{"compound": "low-density non-crystalline InGaZnO4 (mass density 4.75 g/cm³)", "system": "H atom (of a hydroxyl; nearest O at 0.963 and 3.31 Å; its O has Zn at 1.96 Å (which has 4 O), Zn at 2.02 Å (4 O), In at 2.52 Å (5 O)) at interstitial H (charge +1; as a hydroxyl; nearest metals Zn at 2.6 Å, Zn at 2.6 Å and In at 3.1 Å)", "method": "LAK on r2SCAN geometries", "remark": "such values missed their lab check, which had only other elements; a learned potential made the glass", "C_Q (e²qQ/h) of ²H [MHz]": 0.313, "asymmetry parameter η of the electric field gradient tensor": 0.03}